non-crystalline InGaZnO4, O atom (neighbours Zn at 1.93 Å (which has 5 O), Zn at 1.99 Å (4 O), In at 2.09 Å (6 O), Zn at 2.33 Å (5 O)), defect-free, melt-quenched sample 5, broadened by 1 eV, energy scale aligned to the experimental peak of ZnO
functional: r2SCAN with a full core hole
remark: such values missed their lab check; a learned potential made the glass
O K-edge XANES onset energy at σ = 0.25 Mb: 531.78 eV
intensity-weighted mean energy of the O K-edge absorption (528–548 eV): 538.42 eV
X-ray absorption peak energy E_p (O K edge, 1st of 3 peaks): 534.7 eV
O K-edge XAS peak position (peak 2 of 3): 538.1 eV
energy position of peak 3 of 3 in the O K-edge absorption spectrum: 541.6 eV